[DFT (r2SCAN)] Li4Ce3Ge4 in Immm, (011) surface, ending in LiCe over Ge: work function φ = 3.07 eV
[DFT (r2SCAN)] BaPdIn₂ (010) surface in Cmcm, Ba-terminated, with 2 In beneath: work function φ = 2.20 eV
[DFT (r2SCAN)] LaAg2 in Imma, (011) surface, ending in Ag over LaAg: work function φ = 3.41 eV
[DFT (r2SCAN)] YPtAl₂ (010) surface in Cmcm, Y-terminated, with 2 Al beneath: work function φ = 2.90 eV
[DFT (r2SCAN)] GeMoO4 in I41md, (110) surface, ending in 2 O over GeMo: work function φ = 5.51 eV
[DFT (r2SCAN)] La₂MgNi₂ (110) surface in P4/mbm, terminated by 2 Mg, with La beneath: work function φ = 3.17 eV
[r²SCAN+rVV10] Sc₃AsTe₃ (11-20) surface in P6₃/m, terminated by a half-occupied layer of As, with Sc beneath: work function φ = 4.89 eV
[DFT (r2SCAN)] lacunar spinel GaV₄Se₈ (110) surface in F-43m, Se-terminated, with Se and V beneath: work function φ = 5.26 eV
[DFT (r2SCAN)] ScNi4Sn in F-43m, (100) surface, ending in half a plane of Sc over 2 Ni: work function φ = 3.68 eV
[DFT (r2SCAN)] ScAuGe (0001) surface in P6₃mc, Au-terminated, with Ge beneath: work function φ = 4.92 eV
[DFT (r2SCAN)] BaOs₂P₂ (101) surface in I4/mmm, terminated by a half-occupied layer of Ba, with Os beneath: work function φ = 3.09 eV
[DFT (r2SCAN)] BaAgSn₃ (101) surface in I4mm, Ba-terminated, with Sn and Sn beneath: work function φ = 2.24 eV
[DFT (r2SCAN)] Zr₂Co₃Ir (01-12) surface in R-3m, Zr-terminated, with CoIr beneath: work function φ = 3.47 eV
[DFT (r2SCAN)] CuIn in P6/mmm, (10-10) surface, ending in In over 2 Cu: work function φ = 4.07 eV
[DFT (r2SCAN)] Eu₅Pb₃ (110) surface in I4/mcm, Eu₂Pb₂-terminated, with 2 Eu beneath: work function φ = 3.51 eV
[DFT (r2SCAN)] Ni₂Pd₅ (001) surface in I4/mmm, Pd-terminated, with Pd, Pd and Ni beneath: work function φ = 5.09 eV
[DFT (r2SCAN)] HoPd₂Sn (100) surface in Fm-3m, terminated by a half-occupied layer of Pd, with HoSn beneath: work function φ = 4.09 eV
[DFT (r2SCAN)] HoNiB₄ (101) surface in I4/mmm, terminated by a half-occupied layer of B, with 4 B beneath: work function φ = 5.44 eV
[DFT (r2SCAN)] CaCuIn₂ (001) surface in Cmcm, terminated by a half-occupied layer of In, with CaCu beneath: work function φ = 3.95 eV
[r²SCAN+rVV10] Pa₃Sb₄ (211) surface in I-43d, terminated by a half-occupied layer of Sb, with Sb and Pa beneath: work function φ = 4.32 eV
[DFT (r2SCAN)] CoNiSi (013) surface in Pnma, CoNiSi-terminated, with CoNiSi beneath: work function φ = 5.01 eV
[DFT (r2SCAN)] Sc₅Te₂ (110) surface in Cmcm, Sc-terminated, with Sc, Sc and Sc beneath: work function φ = 3.17 eV
[DFT (r2SCAN)] Nb7S8 in P3m1, (10-10) surface, ending in 2 S over 2 Nb: work function φ = 4.24 eV
[DFT (r2SCAN)] Ga (gallium) in Cmce, (100) surface, Ga-terminated, with Ga beneath: work function φ = 4.46 eV [experiment: Ga (orthorhombic, Cmce): work function = 4.2 eV]
[DFT (r2SCAN)] Sc3ZrSn2C2 in P3m1, (0001) surface, ending in Sn over Zr: work function φ = 5.12 eV
[DFT (r2SCAN)] Mg₅In₆Sn (011) surface in Immm, Sn-terminated, with In beneath: work function φ = 4.12 eV
[DFT (r2SCAN)] CaZn₂Al₂ (101) surface in I4/mmm, terminated by a half-occupied layer of Ca, with Al beneath: work function φ = 3.41 eV
[DFT (r2SCAN)] Zr₃Zn₃C (111) surface in Fd-3m, terminated by 3 Zr, with ZnC₃ beneath: work function φ = 3.47 eV
[DFT (r2SCAN)] high-temperature Ru₂Ge₃ (102) surface, Ge-terminated, with Ge and Ge beneath: work function φ = 4.66 eV
[DFT (r2SCAN)] HfCr2 in Fd-3m, (111) surface, ending in 3 Cr over Hf: work function φ = 4.12 eV
[r²SCAN+rVV10] MnN₂Se₂ (001) surface in C2/m, N-terminated, with N beneath: work function φ = 5.24 eV
[DFT (r2SCAN)] HoRh₂Ge₂ (001) surface in I4/mmm, Ho-terminated, with Ge beneath: work function φ = 2.78 eV